Computed values

## Sr6Pt2Au [P-31m], (10-10) face, 12.9 Å film
DFT (r2SCAN) results
surface energy σ: 0.66 J/m^2

## Mg3Ir2RhIn3 [P-62m], (10-10) face, 19.9 Å film
hybrid DFT (HSE06) results
remark: doubtful: it includes the strain energy of another functional's geometry
surface energy σ: 1.37 J/m^2

## Ba2AgIn2 [C2/m], (010) face, 10.4 Å film
PET-OMAD-S (machine-learned potential) results
surface energy σ: 0.51 J/m^2

## NbMnRuIr [F-43m], (110) face, 4.4 Å film
vdW-DF results
remark: doubtful: it includes the strain energy of another functional's geometry
surface energy σ: 2.12 J/m^2

## V2Ni13 [P-1], (100) face, 8.5 Å film
DFT-LDA results
remark: doubtful: it includes the strain energy of another functional's geometry
surface energy σ: 3.12 J/m^2

## Ag5Cu [P-3m1], (10-10) face, 12.3 Å film
DFT (r2SCAN) results
surface energy σ: 1.00 J/m^2

## LiAuP2 [C2/m], (010) surface, 8.0 Å film
DFT-LDA results
remark: doubtful: it includes the strain energy of another functional's geometry
surface energy σ: 1.03 J/m^2

## U2Co2In [P4/mbm], (100) face, 3.7 Å film
DFT (r2SCAN) results
surface energy σ: 1.78 J/m^2

## Pt3Sn [P6_3/mmc], (0001) face, 4.6 Å film
vdW-DF2 results
remark: doubtful: it includes the strain energy of another functional's geometry
surface energy σ: 0.52 J/m^2

## MgRuIrGe [F-43m], (110) face, 6.4 Å film
DFT (PBEsol) results
surface energy σ: 1.84 J/m^2

## HgZnSe2 [I-42d], (110) face, 8.3 Å film
r2SCAN+SOC results
remark: doubtful: it includes the strain energy of another functional's geometry
surface energy σ: 0.29 J/m^2

## RhNiZn2 [Fm-3m], (110) surface, 4.1 Å film
vdW-DF3-opt2 results
surface energy σ: 1.77 J/m^2

## LaGa3Al [I4mm], (100) face, 4.5 Å film
hybrid DFT (HSE06) results
remark: doubtful: it includes the strain energy of another functional's geometry
surface energy σ: 0.82 J/m^2

## CdHgTe2 [Pnma], (001) face, 12.0 Å film
WC results
remark: doubtful: it includes the strain energy of another functional's geometry
surface energy σ: 0.32 J/m^2

## Hf2ZnC [P6_3/mmc], (10-10) face, 11.2 Å film
hybrid DFT (HSE06) results
remark: doubtful: it includes the strain energy of another functional's geometry
surface energy σ: 2.22 J/m^2

## Pb4Se3Te [P21/m], (001) surface, 10.1 Å film
vdW-DF3-opt2 results
remark: doubtful: it includes the strain energy of another functional's geometry
surface energy σ: 0.50 J/m^2

## AlB2-type TaB2 [P6/mmm], (10-11) surface, 12.4 Å film
r2SCAN+SOC results
surface energy σ: 1.51 J/m^2

## Ru4FeGa5 [P4/mmm], (110) face, 8.4 Å film
MACE-MPA-0 (machine-learned potential) results
surface energy σ: 1.41 J/m^2

## CeAgGe [P63mc], (11-20) surface, 6.7 Å film
DFT (PBEsol) results
surface energy σ: 1.28 J/m^2

## Ir2CuO6 [P4_2/mnm], (100) face, 6.7 Å film
hybrid DFT (HSE06) results
remark: doubtful: it includes the strain energy of another functional's geometry
surface energy σ: 1.42 J/m^2

## Y2TeS [P6_3/mmc], (11-20) face, 6.0 Å film
PET-MAD-S 1.6 (machine-learned potential) results
surface energy σ: 0.94 J/m^2

## Ca2CdSb2 [Cmc2_1], (100) face, 9.2 Å film
DFT (PBEsol) results
surface energy σ: 0.84 J/m^2

## SrSiV2O8 [P-3], (10-10) face, 13.8 Å film
WC results
remark: doubtful: it includes the strain energy of another functional's geometry
surface energy σ: 0.81 J/m^2

## CaNiIn2 [Cmcm], (001) face, 7.5 Å film
hybrid DFT (HSE06) results
remark: doubtful: it includes the strain energy of another functional's geometry
surface energy σ: 1.13 J/m^2

## WMo [Amm2], (010) face, 8.9 Å film
LDA (VWN) results
remark: doubtful: it includes the strain energy of another functional's geometry
surface energy σ: 3.46 J/m^2

## SrPd2Al [P6_3/mmc], (10-10) face, 11.3 Å film
DFT (PBEsol) results
surface energy σ: 1.37 J/m^2

## rock-salt SnAs [Fm-3m], (110) face, 16.2 Å film
r2SCAN+rVV10 results
remark: doubtful: it includes the strain energy of another functional's geometry
surface energy σ: 0.73 J/m^2

## La3Au2Si4 [C2/m], (010) surface, 6.4 Å film
BEEF-vdW results
remark: doubtful: it includes the strain energy of another functional's geometry
surface energy σ: 1.14 J/m^2

## W2IrRh [I4/mmm], (100) face, 5.8 Å film
BLYP results
remark: doubtful: it includes the strain energy of another functional's geometry
surface energy σ: 2.68 J/m^2

## LiSrP [P-6m2], (11-20) face, 8.5 Å film
r2SCAN+D4+SOC results
surface energy σ: 0.95 J/m^2

## Co5Ag3 [Imm2], (100) face, 3.9 Å film
EAM (force field) results
surface energy σ: 1.58 J/m^2

## CaMgSc2Zn4 [R-3m], (10-10) face, 4.1 Å film
DFT (PBEsol) results
surface energy σ: 1.20 J/m^2